## BaZnInGa2 (Imm2), (100) surface, 11.3 Å film
DFT (LDA) results
electron work function: 3.68 eV

## Fe$_7$Al$_4$Ge$_6$ (Im$\bar{3}$m), Sn$_{Al}$ center, site fraction 1/8
BEEF-vdW results
density of electronic states g(E) within roughly 0.4 eV on either side of the Fermi level: 0.564 states/eV per atom
spin polarization P close to the Fermi level: -61.15 %
total magnetization of the cell: 16.75 Bohr magnetons
highest spin magnetic moment among all atomic sites: 1.624 Bohr magnetons